1. a-SiO2 surface at a coverage of 4.1 Si-CH3 nm⁻², etch step (*O)2Si(CH3)2 + H2O(g) → (*O)Si(CH3)2(OH) + *OH (H2O breaking the Si-O back bond), at the Si that starts bonded to O at 1.64, O at 1.65, C at 1.84 and C at 1.85 Å, whose 1.64 Å bond breaks, 1.45 nm² cell: r2SCAN+rVV10 (remark: may include the release of crowding strain; one patch of a glass that a learned potential made; one site of one small amorphous model; charges from the smooth valence density) sum of the Bader charges of the atoms from the gas phase (products adsorbed) -0.12 e